According to r2SCAN with spin-orbit coupling, Cs$_{2}$HgGePo$_{4}$ (#121) has a signed inversion gap at the r2SCAN level (positive if normal, negative if inverted) of 0.76 eV.
At the r2SCAN with spin-orbit coupling level, Cs2ReCl6 (Fm-3m) (spins: c) shows a signed inversion gap at the r2SCAN level (positive if normal, negative if inverted) of 1.82 eV.
According to r2SCAN with spin-orbit coupling, anti-ReO3-type Na$_{3}$N has a signed inversion gap at the r2SCAN level (positive if normal, negative if inverted) of -0.40 eV.
According to r2SCAN with spin-orbit coupling, NaMnAs (P4/nmm) (spins: c) has a signed inversion gap at the r2SCAN level (positive if normal, negative if inverted) of 1.31 eV.
At the r2SCAN with spin-orbit coupling level, antiperovskite Ca3PbO (Pm-3m) shows a signed inversion gap at the r2SCAN level (positive if normal, negative if inverted) of -0.19 eV.
According to r2SCAN with spin-orbit coupling, La2Co2O3Se2 (I4/mmm) (spins: c) has a signed inversion gap at the r2SCAN level (positive if normal, negative if inverted) of 0.86 eV.
At the r2SCAN with spin-orbit coupling level, GeAs$_{2}$Te$_{4}$ (#166) shows a signed inversion gap at the r2SCAN level (positive if normal, negative if inverted) of 0.47 eV.
At the r2SCAN with spin-orbit coupling level, Sb$_{2}$TeSe$_{2}$ (#166) shows a signed inversion gap at the r2SCAN level (positive if normal, negative if inverted) of 0.42 eV.
According to r2SCAN with spin-orbit coupling, rucklidgeite (PbBi$_{2}$Te$_{4}$) (#166) has a signed inversion gap at the r2SCAN level (positive if normal, negative if inverted) of -0.22 eV.